{"compound": "Al2 As4 In5 Sb3", "space_group": "R3m", "method": "OFR2", "remark": "doubtful: it includes the strain energy of another functional's geometry", "formation enthalpy [eV/atom]": -0.25}
{"compound": "ordered ScTe0.5S0.5", "space_group": "P6_3/mmc", "system": "in the unit cell of Y2TeS", "method": "LAK", "DOS near EF (about ±0.2 eV) [states/eV per atom]": 0.491}
{"compound": "Al1 Pt1 W6", "space_group": "Pm-3", "method": "DFT (r2SCAN)", "λ": 0.285, "electronic mean free path ℓ at 300 K [nm]": 7.062}
{"compound": "SrBiBS4", "space_group": "C2/m", "system": "+2.4% biaxial strain in the (100) plane", "method": "DFT-PBEsol", "V/N [A^3/atom]": 23.0}
{"compound": "MgZn3SeS2Te", "space_group": "Amm2", "method": "hybrid DFT (HSE06)", "remark": "doubtful: it includes the strain energy of another functional's geometry", "mixing energy relative to MgZn3Se3Te and MgZn3S3Te in the Amm2 structure [meV per atom]": 10.58}
{"compound": "AlAsSiO", "space_group": "P4/nmm", "method": "DFT-PBEsol", "DOS near EF (about ±0.2 eV) [states/eV per atom]": 0.251}
{"compound": "Cd1 La1 Lu1 O6 Si1", "space_group": "R3", "method": "SevenNet-0 (machine-learned potential)", "V/N [A^3/atom]": 12.3}
{"compound": "Ru3 Ta4", "space_group": "P6/mmm", "method": "TPSS", "DOS near EF (about ±0.2 eV) [states/eV per atom]": 1.516}
{"compound": "Sc2Mg", "space_group": "Cmcm", "method": "r²SCAN+SOC", "DOS near EF (about ±0.2 eV) [states/eV per atom]": 1.313}
{"compound": "Al1 Mg2 Sc1", "space_group": "P4/mmm", "method": "r²SCAN+SOC", "DOS near EF (about ±0.2 eV) [states/eV per atom]": 0.518, "Fermi velocity averaged over the Fermi surface [10⁵ m/s]": 5.714}
{"compound": "Ag5 Ni1", "space_group": "Cmmm", "method": "PET-OMat-S (machine-learned potential)", "formation enthalpy [eV/atom]": 0.11}
{"compound": "Br1 Cu2 I5 Te1", "space_group": "P1", "method": "rVV10", "CBM effective mass [mₑ]": 0.36}
{"compound": "BaCa2I4Br2", "space_group": "C2", "method": "DFT-PBEsol", "formation enthalpy [eV/atom]": -1.98}
{"compound": "hexagonal Gd2O3", "space_group": "P-3m1", "system": "+1.12% shear strain between [1-100] and [0001]", "method": "hybrid DFT (HSE06)", "lowest zone-centre optic mode frequency (negative when imaginary) [cm-1]": 103.6}
{"compound": "Be2 Cd2 S1 Se3", "space_group": "P3m1", "method": "hybrid DFT (HSE06)", "mass per unit volume [g cm⁻³]": 4.854, "mean nearest-neighbour (NN) spacing [Å]": 2.325, "a [Å]": 3.909, "length of lattice vector c [Å]": 13.23, "⟨d⟩ from the Be site to its 4 NNs [Å]": 2.308}
{"compound": "MnGe", "space_group": "P6/mmm", "system": "on the lattice of MnSn", "method": "DFT-PBEsol", "remark": "without LO-TO splitting", "top zone-centre optical mode [cm-1]": 217}
{"compound": "Ca1 Rb1 Sb1", "space_group": "P4/nmm", "method": "DFT-PBEsol", "lowest zone-centre optic mode frequency (negative when imaginary) [cm-1]": 46.35, "mean clamped-ion dielectric constant": 6.215, "static refractive index n(0) averaged over directions": 2.493}
{"compound": "Co2 Cu2 Ni1 Pt1", "space_group": "P4/mmm", "method": "DFT (r2SCAN)", "magnetic moment [Bohr magnetons per atom]": 0.75}
{"compound": "Li2 S1 Se2 Si1", "space_group": "Cmc2_1", "method": "DFT (r2SCAN)", "formation enthalpy [eV/atom]": -1.07}
{"compound": "BiSbGeO5", "space_group": "Cm", "method": "DFT (r2SCAN)", "average bond length from Bi to its 6 closest atoms [Å]": 2.389, "average bond length from Sb to its 6 closest atoms [Å]": 2.338}
{"compound": "MgZnTe2", "space_group": "P-4m2", "system": "-1.5% biaxial strain in the (001) plane", "method": "DFT (r2SCAN)", "V/N [A^3/atom]": 30.7}
{"compound": "Cu1 Ir1 Zn1 Zr1", "space_group": "I-4m2", "system": "in the unit cell of ZrIrPtZn", "method": "r²SCAN+D3(BJ)", "DOS near EF (about ±0.2 eV) [states/eV per atom]": 0.567, "Fermi velocity averaged over the Fermi surface [10⁵ m/s]": 3.301}
{"compound": "ordered In0.5Al0.5N", "space_group": "R3m", "system": "(10-10)-plane biaxial strain: +3%", "method": "DFT-PBEsol", "elastic strain energy [meV per atom]": 21.09, "mean in-plane stress σ∥ (positive = tensile) [GPa]": 8.724}
{"compound": "wurtzite gallium mononitride", "space_group": "P6_3mc", "system": "(10-10)-plane biaxial strain: +2%", "method": "hybrid DFT (HSE06)", "computed bandgap energy [eV]": 2.88, "expt.": "unstrained GaN (P63mc): band gap = 3.39 eV (300 K)"}